According to r2SCAN+rVV10 with PBEsol's Born charges and ε∞, rutile TiO2 with 2 Y for Ti and 1 O vacancy in 8 formula units (lowest arrangement found, (101) film clamped to the lattice of IrO2, space group P1, the ideal rutile cell's axes, single domain at 0 K and fixed strain) (remark: this method missed its lab check; the rutile cell is partly reconstructed; the cell is polar, so this may be a frozen ferroelectric's response; undoped rutile TiO2 comes out much too soft) has a mean static dielectric constant ε_0 of 39.6, a static dielectric constant ε_s normal to the film plane of 45.6, an ε_a(0) of 30.9, a static dielectric constant along b of 30.7 and a static dielectric constant along c of 57.3.
According to LDA, polar orthorhombic (Pca21) HfO₂ with Gd on 6.25% of the cation sites and compensating vacancies on 1.56% of the O sites ((111) film at +1% biaxial strain, one quasi-random Hf30Gd2O63 cell) (remark: not checked against measurements) has an ε_r^S (static, mean) of 22.5, an out-of-plane static relative permittivity of the film, strain-clamped of 21.7, an ε_∞ (mean) of 5.10, a static dielectric constant along the long a axis at fixed strain of 19.7, a strain-clamped static dielectric constant ε_bb of 24.3 and a static relative permittivity ε_r along the polar c-axis at constant strain of 23.5.
According to LDA, Ba-doped SrTiO₃ perovskite (3 Ba replacing Sr per 4 f.u.) (lowest arrangement found, (001) film at -2% biaxial strain, space group P4mm, pseudocubic axes a ≤ b, single domain at 0 K and fixed strain) (remark: the same calculation in r2SCAN+rVV10 missed its lab check; for one orientation of the dopants; the cell is polar, so this may be a frozen ferroelectric's response; omits the quantum motion that keeps real SrTiO3 non-polar) has a mean static dielectric constant ε_0 of 78.2, a static dielectric constant ε_s normal to the film plane of 32.0, an ε_a(0) of 101, a static dielectric constant along b of 101 and a static dielectric constant along c of 32.0.
According to LDA, tetragonal (P42/nmc) ZrO₂:Sr with Sr at a cation-site fraction of 6.25% and compensating V_O at an O-site fraction of 3.12% (clamped to the polar phase's (001) plane at -2% biaxial strain, in its own lowest orientation, one quasi-random Zr30Sr2O62 cell) (remark: the same calculation in r2SCAN+rVV10 missed its lab check) has an ε_r^S (static, mean) of 33.4, a static permittivity normal to the film at fixed strain, with its fourfold axis in the film's plane of 40.0, a minimum principal value of the static relative permittivity tensor at fixed strain of 23.8, an intermediate principal value of the clamped static dielectric tensor of 33.4 and a greatest principal value of the static relative permittivity tensor at zero strain change of 43.0.
According to r2SCAN+rVV10, polar orthorhombic (Pca21) HfO₂ with Ba on 3.12% of the cation sites and compensating vacancies on 1.56% of the O sites ((111) film at +1% biaxial strain, one quasi-random Hf31BaO63 cell) (remark: not checked against measurements) has an ε_r^S (static, mean) of 22.1, an out-of-plane static relative permittivity of the film, strain-clamped of 21.4, an ε_∞ (mean) of 4.70, a static dielectric constant along the long a axis at fixed strain of 19.8, a strain-clamped static dielectric constant ε_bb of 23.4 and a static relative permittivity ε_r along the polar c-axis at constant strain of 23.2.
At the LDA level, Ta,N-codoped monoclinic Hf₀.₅Zr₀.₅O₂ (P21/c) with Ta on 6.25% of cation sites and N on 3.12% of anion sites (stress-free, one quasi-random Hf15Zr15Ta2O62N2 cell) shows an ε_r^S (static, mean) of 18.9, a minimum principal value of the static relative permittivity tensor at fixed strain of 15.5, an intermediate principal value of the clamped static dielectric tensor of 19.9 and a greatest principal value of the static relative permittivity tensor at zero strain change of 21.4.
At the HSE06 level, monoclinic (P21/c) ZrO2 with Si on 12.5% of the cation sites, with the dopants filling adjacent cation planes in turn, normal to the polar phase's a axis (stress-free, Zr28Si4O64 cell) shows an ε_r^S (static, mean) of 19.1, a minimum principal value of the static relative permittivity tensor at fixed strain of 15.7, an intermediate principal value of the clamped static dielectric tensor of 20.3 and a greatest principal value of the static relative permittivity tensor at zero strain change of 21.3.
According to r2SCAN, O-deficient monoclinic ZrO₂ (P21/c) with 3.12% of O sites vacant and uncompensated (clamped to the polar phase's (001) plane at 0% biaxial strain, in its own lowest orientation, Zr32O62 cell) (remark: not checked against measurements) has an ε_r^S (static, mean) of 20.6, a strain-clamped static relative permittivity normal to the film, longest cell axis out of plane and unique twofold axis in plane of 16.9, an ε_∞ (mean) of 5.49, a minimum principal value of the static relative permittivity tensor at fixed strain of 16.6, an intermediate principal value of the clamped static dielectric tensor of 22.2 and a greatest principal value of the static relative permittivity tensor at zero strain change of 22.9.
At the r2SCAN+rVV10 with PBEsol's Born charges and ε∞ level, anatase TiO2 with 2 B for Ti and 1 O vacancy in 12 formula units (lowest arrangement found, stress-free, space group P1, the ideal anatase cell's axes a ≤ b, single domain at 0 K and fixed strain) (remark: this method missed its lab check) shows a mean static dielectric constant ε_0 of 29.7, an ε_a(0) of 34.1, a static dielectric constant along b of 34.7 and a static dielectric constant along c of 20.4.
At the r2SCAN+rVV10 with PBEsol's Born charges and ε∞ level, NaTaO₃ perovskite ((001) film at -3% biaxial strain, space group Pna21, pseudocubic axes a ≤ b, single domain at 0 K and fixed strain) (remark: this method missed its lab check; the cell is polar, so this may be a frozen ferroelectric's response; the soft mode is very sensitive to the pseudopotentials) shows a mean static dielectric constant ε_0 of 90.0, a static dielectric constant ε_s normal to the film plane of 171, an ε_a(0) of 49.5, a static dielectric constant along b of 49.5 and a static dielectric constant along c of 171.
At the PBEsol level, monoclinic (P21/c) ZrO2 with Be on 3.12% of the cation sites and compensating vacancies on 1.56% of the O sites (clamped to the polar phase's (111) plane at 0% biaxial strain, in its own lowest orientation, one quasi-random Zr31BeO63 cell) (remark: not checked against measurements; the monoclinic phase is strongly distorted) shows an ε_r^S (static, mean) of 27.9, a static permittivity normal to the film at fixed strain, with its long axis at about 55° to the film's normal, its twofold axis at about 55° to the film's normal and the normal within its acute angle of 25.4, an ε_∞ (mean) of 5.23, a minimum principal value of the static relative permittivity tensor at fixed strain of 19.5, an intermediate principal value of the clamped static dielectric tensor of 25.9 and a greatest principal value of the static relative permittivity tensor at zero strain change of 38.4.
At the LDA level, monoclinic P21/c Hf₀.₅Zr₀.₅O₂ doped with 3.12% Si on the cation sites (stress-free, one quasi-random Zr16Hf15SiO64 cell) shows an ε_r^S (static, mean) of 18.9, a minimum principal value of the static relative permittivity tensor at fixed strain of 15.8, an intermediate principal value of the clamped static dielectric tensor of 19.1 and a greatest principal value of the static relative permittivity tensor at zero strain change of 21.7.
At the r2SCAN+rVV10 with PBEsol's Born charges and ε∞ level, the 8-formula-unit perovskite SrHfO₃ cell containing 1 Mg and 2 Ta in place of Hf atoms (lowest arrangement found, stress-free, space group P-1, pseudocubic axes a ≤ b ≤ c, single domain at 0 K and fixed strain) (remark: this method missed its lab check) shows a mean static dielectric constant ε_0 of 31.2, an ε_a(0) of 31.9, a static dielectric constant along b of 31.5 and a static dielectric constant along c of 30.1.
At the r2SCAN+rVV10 level, La,F-codoped monoclinic Hf₀.₅Zr₀.₅O₂ (P21/c) with La on 6.25% of cation sites and F on 3.12% of anion sites (stress-free, one quasi-random Hf15Zr15La2O62F2 cell) shows an ε_r^S (static, mean) of 19.3, a minimum principal value of the static relative permittivity tensor at fixed strain of 16.0, an intermediate principal value of the clamped static dielectric tensor of 19.9 and a greatest principal value of the static relative permittivity tensor at zero strain change of 21.9.
At the r2SCAN+rVV10 level, tetragonal (P42/nmc) Hf₀.₅Zr₀.₅O₂:La with La at a cation-site fraction of 6.25% and compensating V_O at an O-site fraction of 1.56% (clamped to the polar phase's (111) plane at 0% biaxial strain, in its own lowest orientation, one quasi-random Hf15Zr15La2O63 cell) (remark: this method missed its lab check; the tetragonal cell is distorted, and is tetragonal only on average) shows an ε_r^S (static, mean) of 40.1, a static ε^S_33 in the film frame, fourfold axis at ~55° to the film normal of 38.6, a minimum principal value of the static relative permittivity tensor at fixed strain of 22.7, an intermediate principal value of the clamped static dielectric tensor of 48.0 and a greatest principal value of the static relative permittivity tensor at zero strain change of 49.5.
At the r2SCAN+rVV10 level, vacancy-compensated Fe-doped ZrO₂ (monoclinic, P21/c) with 6.25% Fe on cation sites and 1.56% vacancies on O sites (stress-free, one quasi-random Zr30Fe2O63 cell) shows an ε_r^S (static, mean) of 20.0, a minimum principal value of the static relative permittivity tensor at fixed strain of 16.9, an intermediate principal value of the clamped static dielectric tensor of 21.0 and a greatest principal value of the static relative permittivity tensor at zero strain change of 22.2.
At the r2SCAN+rVV10 level, polar orthorhombic (Pca21) Hf₀.₅Zr₀.₅O₂ with Ga on 6.25% of the cation sites and compensating vacancies on 1.56% of the O sites ((001) film at -2% biaxial strain, one quasi-random Hf15Zr15Ga2O63 cell) (remark: not checked against measurements) shows an ε_r^S (static, mean) of 23.0, an out-of-plane static relative permittivity of the film, strain-clamped of 27.2, an ε_∞ (mean) of 4.85, a static dielectric constant along the long a axis at fixed strain of 19.2, a strain-clamped static dielectric constant ε_bb of 22.6 and a static relative permittivity ε_r along the polar c-axis at constant strain of 27.2.
According to PBEsol, tetragonal (P42/nmc) HfO2 with Sc on 6.25% of the cation sites and Ta on 6.25% of the cation sites (stress-free, one quasi-random Hf28Sc2Ta2O64 cell) (remark: the same calculation in r2SCAN+rVV10 missed its lab check; the tetragonal cell is distorted, and is tetragonal only on average; the cell is held, and may deform if free; functionals disagree widely; the atoms moved further after the cell was relaxed, which leaves some stress) has an ε_r^S (static, mean) of 61.4, a minimum principal value of the static relative permittivity tensor at fixed strain of 19.4, an intermediate principal value of the clamped static dielectric tensor of 70.1 and a greatest principal value of the static relative permittivity tensor at zero strain change of 94.8.
According to HSE06, Y/Nb co-substituted HfO₂ (monoclinic, P21/c) with cation fractions of 3.12% and 3.12%, respectively (stress-free, one quasi-random Hf30YNbO64 cell) has an ε_r^S (static, mean) of 17.4, a minimum principal value of the static relative permittivity tensor at fixed strain of 14.5, an intermediate principal value of the clamped static dielectric tensor of 18.0 and a greatest principal value of the static relative permittivity tensor at zero strain change of 19.8.
According to PBEsol, a (100)-oriented anatase TiO₂/GeO₂ superlattice (1 and 1 cation planes in turn, stress-free, space group P21/m, the ideal anatase cell's axes, single domain at 0 K and fixed strain) (remark: the same calculation in r2SCAN+rVV10 missed its lab check) has a mean static dielectric constant ε_0 of 20.7, an out-of-plane static relative permittivity of 20.7, an ε_a(0) of 20.7, a static dielectric constant along b of 28.1 and a static dielectric constant along c of 13.2.
At the r2SCAN+rVV10 level, vacancy-compensated Y-doped ZrO₂ (monoclinic, P21/c) with 6.25% Y on cation sites and 1.56% vacancies on O sites (clamped to the polar phase's (001) plane at -1% biaxial strain, in its own lowest orientation, one quasi-random Zr30Y2O63 cell) (remark: not checked against measurements) shows an ε_r^S (static, mean) of 18.8, a strain-clamped static relative permittivity normal to the film, longest cell axis out of plane and unique twofold axis in plane of 16.2, an ε_∞ (mean) of 4.81, a minimum principal value of the static relative permittivity tensor at fixed strain of 15.9, an intermediate principal value of the clamped static dielectric tensor of 19.8 and a greatest principal value of the static relative permittivity tensor at zero strain change of 20.6.
According to PBEsol, rutile TiO₂ with 1 Ti replaced by Al and 1 O by F in a supercell of 8 formula units (lowest arrangement found, (101) film clamped to the lattice of SnO2, space group P1, the ideal rutile cell's axes, single domain at 0 K and fixed strain) (remark: the same calculation in r2SCAN+rVV10 missed its lab check; for one orientation of the dopants; the cell is polar, so this may be a frozen ferroelectric's response; undoped rutile TiO2 comes out much too soft) has a mean static dielectric constant ε_0 of 68.6, a static dielectric constant ε_s normal to the film plane of 88.4, an ε_a(0) of 50.6, a static dielectric constant along b of 50.1 and a static dielectric constant along c of 105.
According to r2SCAN+rVV10, polar orthorhombic (Pca21) ZrO2 with N on 3.12% of the anion sites and F on 3.12% of the anion sites (stress-free, Zr32O60N2F2 cell) has an ε_r^S (static, mean) of 24.5, a static dielectric constant along the long a axis at fixed strain of 21.2, a strain-clamped static dielectric constant ε_bb of 25.5 and a static relative permittivity ε_r along the polar c-axis at constant strain of 26.6.
At the r2SCAN level, tetragonal (P42/nmc) ZrO₂:Mg with Mg at a cation-site fraction of 6.25% and compensating V_O at an O-site fraction of 3.12% (clamped to the polar phase's (001) plane at 0% biaxial strain, in its own lowest orientation, one quasi-random Zr30Mg2O62 cell) (remark: the same calculation in r2SCAN+rVV10 missed its lab check; the tetragonal cell is distorted, and is tetragonal only on average) shows an ε_r^S (static, mean) of 38.6, a static permittivity normal to the film at fixed strain, with its fourfold axis in the film's plane of 43.4, a minimum principal value of the static relative permittivity tensor at fixed strain of 20.4, an intermediate principal value of the clamped static dielectric tensor of 43.4 and a greatest principal value of the static relative permittivity tensor at zero strain change of 52.0.